DFT results

DFT (PBEsol) run on HfZrAg (space group P4/mmm) finished: electronic density of states near the Fermi level (within about 0.4 eV) = 0.651 states/eV per atom
PET-MAD-S 1.6 (machine-learned potential) run on NaAgC2N2 (space group R-3m) finished: stiffness matrix element C11 = 24.69 GPa, stiffness matrix element C12 = 9.19 GPa, stiffness matrix element C13 = 17.22 GPa, stiffness matrix element C33 = 141.2 GPa, stiffness matrix element C44 = -1.37 GPa
rev-vdW-DF2 run on Zr3PtS6Se2 (space group P3m1) finished: calculated E_gap = 0.3 eV
HSE06 hybrid DFT run on PtCu5Al4 (space group P3m1), -3.6% biaxial strain in the (0001) plane (remark: doubtful) finished: electronic density of states near the Fermi level (within about 0.2 eV) = 0.308 states/eV per atom
r2SCAN meta-GGA run on La2MnCo3P4 (space group P-4m2) finished: electronic density of states near the Fermi level (within about 0.2 eV) = 0.488 states/eV per atom, VRH shear modulus G = 86.35 GPa, Young's modulus (Voigt–Reuss–Hill average) = 215.6 GPa, stiffness matrix element C11 = 276.6 GPa, stiffness matrix element C12 = 89.97 GPa, stiffness matrix element C13 = 95.57 GPa
DFT-LDA run on MnSe (space group Cmcm) (remark: not the ground state) finished: magnetic moment = 2.3 Bohr magnetons per atom
MACE-MPA-0 (machine-learned potential) run on SbGaO3 (space group Pm-3m) finished: VRH shear modulus G = 75.86 GPa, Young's modulus (Voigt–Reuss–Hill average) = 199.8 GPa, stiffness matrix element C11 = 271.1 GPa, stiffness matrix element C12 = 136.9 GPa, stiffness matrix element C44 = 82.36 GPa, VRH Poisson's ratio = 0.317
PET-MAD-S 1.6 (machine-learned potential) run on Al2CS (space group R-3m) finished: bulk elastic modulus = 142 GPa
GFN1-xTB (tight binding) run on Ti3VN4 (space group Cmmm), -0.75% biaxial strain in the (001) plane finished: strain energy = 0.885 meV per atom, average in-plane stress (tensile positive) = -2.789 GPa
DFT (PBEsol) run on ordered Ga0.5Al0.5Se (space group I4/mcm) finished: mean atomic volume = 22 A^3/atom
DFT (PBEsol) run on WNi3 (space group P2_1/m) finished: formation energy per atom = -0.1 eV/atom
PBEsol+DMFT run on Fe2CoMn3 (space group P2/m), -1% biaxial strain in the (010) plane finished: calculated E_gap = 0.0 eV
DFT-LDA run on BaIr2Sn5 (space group Immm) (remark: doubtful: it includes the strain energy of another functional's geometry) finished: formation energy per atom = -0.3 eV/atom
r2SCAN+SOC run on PdAuGa2 (space group P4/mmm) finished: electronic density of states near the Fermi level (within about 0.2 eV) = 0.259 states/eV per atom
LDA (VWN) run on In2ZrCl6 (space group P-31m), at 3 GPa finished: calculated E_gap = 1.6 eV
PBEsol+DMFT run on Ni3Zn3Ga2 (space group Pmmm) finished: largest paramagnetic-state d-shell local moment at long times = 0.063 μ_B, max. instantaneous d moment = 0.941 μ_B, m*/m_band = 1.203
DFT (PBEsol) run on Mn5Ga2Pb (space group I-4m2) (remark: not the ground state) finished: electronic density of states near the Fermi level (within about 0.4 eV) = 1.008 states/eV per atom, highest spin moment of any atom = 2.983 μ_B
HSE06 hybrid DFT run on Fe2IrRh3Pt3 (space group Cm), +0.5% biaxial strain in the (010) plane (remark: not the ground state) finished: electronic density of states near the Fermi level (within about 0.2 eV) = 0.597 states/eV per atom, spin polarisation near the Fermi level = -9.78 %, highest spin moment of any atom = 3.652 μ_B
DFT (PBEsol) run on PbCd2ZnSe4 (space group P1) finished: calculated smallest direct gap = 1.417 eV
r2SCAN meta-GGA run on Cr3CP (space group Cmcm), no spin finished: electronic density of states near the Fermi level (within about 0.4 eV) = 0.994 states/eV per atom, energy relative to the FM-initialized state = 164.3 meV per Cr atom
rigid-ion Morse (force field) run on Ba2Sc2O5 (space group Pbam), at 6 GPa finished: mean atomic volume = 15 A^3/atom
HSE06 hybrid DFT run on Mg2La3Sn (space group Cmmm), +2.4% uniaxial strain along [010], other dimensions held finished: calculated E_gap = 0.0 eV
DFT-LDA run on ordered LuTe0.5S0.5 (space group R3m) finished: formation energy per atom = -1.7 eV/atom
HSE06 hybrid DFT run on MoAg4 (space group I4/mmm), on the lattice of MoPt4 (remark: doubtful) finished: electronic density of states near the Fermi level (within about 0.2 eV) = 0.328 states/eV per atom